DFT results

hexagonal Zr₆GaBi₂ (space group P-62m, no. 189), neutral Bi vacancy (VBi), supercell size: 27 atoms, reference: pure elements / N12 (remark: doubtful: it includes the strain energy of another functional's geometry) / E_f: 3.98 eV
monoclinic Pt₇PdGe₃Si₅ (space group Pm, no. 6), neutral Ge vacancy (VGe) (next to 2 Ge, 2 Pd and 4 Pt), supercell size: 32 atoms, reference: pure elements / PET-OMAD-S (machine-learned potential) / E_f: 1.08 eV
orthorhombic NaLiY₂F₈ (space group Cmcm, no. 63), neutral F vacancy (VF) (next to 1 Li, 1 Na and 2 Y), supercell size: 24 atoms, reference: pure elements / HSE06 / E_f: 6.76 eV
monoclinic Ta₄CN (space group C2/m, no. 12), neutral Ta vacancy (VTa) (next to 1 C and 2 N), supercell size: 36 atoms, reference: pure elements / PBEsol / E_f: 3.67 eV
monoclinic W₂N₃ (space group Cm, no. 8), neutral W self-interstitial (Wᵢ), 30-atom cell, W-rich growth conditions / MS0 (remark: doubtful: it includes the strain energy of another functional's geometry) / E_f: 2.60 eV
rhombohedral In₂GaAlAs₄ (space group R3m, no. 160), neutral antisite Al on the In sublattice (AlIn) (site 1 of 2), supercell size: 32 atoms, reference: pure elements / PBEsol / E_f: -0.54 eV
hexagonal Hf₆Zr₂Mn (space group P-62m, no. 189), neutral antisite Hf on the Zr sublattice (HfZr), supercell size: 27 atoms, reference: pure elements / HSE06 (remark: doubtful: it includes the strain energy of another functional's geometry) / E_f: -0.01 eV
orthorhombic ScFeAl (space group Amm2, no. 38), neutral antisite Sc on the Al sublattice (ScAl) (next to 2 Al, 4 Fe and 6 Sc), supercell size: 36 atoms, reference: pure elements / r2SCAN / E_f: 1.68 eV
rhombohedral Ti₃Pd₂Al₂ (space group R-3m, no. 166), neutral Ti vacancy (VTi) (next to 6 Al, 6 Pd and 2 Ti), supercell size: 28 atoms, reference: pure elements / SevenNet-0 (machine-learned potential) / E_f: 1.57 eV
Hf4CuZn3 (space group P4/mmm), neutral Hf-on-Cu antisite, 32-atom cell, from the pure elements / SevenNet-0 (machine-learned potential) / E_f: 0.73 eV
trigonal Y₃AsTe₂ (space group P-3m1, no. 164), neutral Te vacancy (VTe), supercell size: 54 atoms, reference: pure elements / r2SCAN / E_f: 3.74 eV
rhombohedral LaBiRu₂O₆ (space group R3, no. 146), neutral O vacancy (VO) (5-fold site), supercell size: 30 atoms, reference: pure elements / r2SCAN / E_f: 3.61 eV